Computed values

Neutral antisite P on the Ga sublattice (P_{Ga}) (site 1 of 5) in Ga5AlN2P4 in Cm, #8 (36-site supercell) was studied in DFT (r2SCAN), where its maximum atomic displacement in the host lattice equals 0.321 Å.
A neutral native O interstitial (O_{i}) in SrRh2O6 in P-31m, #162 (27-site supercell) was studied in DFT (r2SCAN), where its maximum atomic displacement in the host lattice equals 0.812 Å.
Within DFT (r2SCAN), the neutral He interstitial (He_{i}) in K3AuSn4 in Pmmn, #59 (32-site supercell) is found to have a maximum atomic displacement in the host lattice of 0.787 Å.
Within DFT (r2SCAN), the neutral N interstitial (N_{i}) in AgZn5Ga4 in R-3m, #166 (40-site supercell) is found to have a maximum atomic displacement in the host lattice of 0.277 Å.